Computed values

dual cation-doped m-HfO₂ (P21/c) with Y on 6.25% and Si on 3.12% of cation sites and charge-compensating vacancies on 1.56% of O sites (relaxed lattice parameters and positions (zero stress), one Hf₂₉Y₂SiO₆₃ SQS, no configurational averaging) was studied in HSE06 on r2SCAN+rVV10 geometries (remark: not checked against measurements), where its calculated band gap (counting any defect levels) equals 5.58 eV.
the reaction RuH2(PF3)4(g) + 3 [AlH(CH3)2]2(g) → RuAl6(s) + 4 PF3(g) + 4 H2(g) + 12 CH3(g) was studied in ωB97M-V with measured sublimation enthalpies and rev-vdW-DF2's formation energy of the solid (remark: this method missed its lab check), where its reaction enthalpy at 298 K equals 22.87 eV.
Within transition-state theory on optB88-vdW//r2SCAN+rVV10, RuO4 adsorbed on a full inhibitor layer of butylphosphonic acid (bound by BuPO3H2 + OH* → PC4H10O3* + H2O; 3.4 per nm²) on amorphous SiO₂ with 4.1 OH/nm² (surface cell area 1.45 nm²) (remark: not checked against measurements; one patch of a glass that a learned potential made; the slab has a lower form; with estimated vibrations) is found to have a Arrhenius activation energy of molecular desorption (250 °C) of 0.52 eV, a log10 of the rate constant of molecular desorption in s⁻¹ (150 °C) of 9.2, a log10 of the rate constant of molecular desorption in s⁻¹ (250 °C) of 10.4 and a log10 of the rate constant of molecular desorption in s⁻¹ (350 °C) of 11.2.
Within RPBE//rev-vdW-DF2, SiH3OC(CH3)(CHC(CH3)(O)) adsorbed on Sc/Si-terminated ScSi(010) (axes c < a < b) (remark: the same calculation in rev-vdW-DF2 missed its lab check; the program warned about an electronic state; a lower, chelated state may have been missed) is found to have an adsorption energy (negative if bound) of -1.71 eV and a formation energy (against CH4(g), H2O(g), SiH4(g) and H2(g)) of 4.50 eV.